First-principles data

| Crystal | System | Theory | Remark | Defect formation energy E^f[X^q] for q = 0 [eV] |
|---|---|---|---|---|
| additional H2O unit in noncrystalline InGaZnO₄ (present as the molecule or as two hydroxyl species) | at a site beside a void where it rests at charge 0 as two hydroxyls, with O bonded to Ga at 1.87 Å, In at 2.23 Å, and O bonded to Zn at 1.99 Å, In at 2.12 Å, Fermi level at the conduction band minimum, against water vapour | DD-PBE0 | a learned potential made the glass; not checked against measurements, and a related check on crystals missed; without dispersion; one site in one model | -0.77 |